First-principles data

[r2SCAN+rVV10] ZB ZnS(110) with H2S at one per top Zn site, one in three dissociated to SH and H, etch step *Zn + *SH + HF(g) → *Zn-F + H2S(g) (HF turning SH into H2S), 1.22 nm² cell (remark: the reference surface relaxed to a lower form; the saddle covers only a later part of the step): atomic charge of the reacting S atom at the transition state from Bader analysis = -0.41 e, atomic charge of the reacting F atom at the transition state from Bader analysis = -0.75 e, atomic charge of the reacting H atom at the transition state from Bader analysis = 0.41 e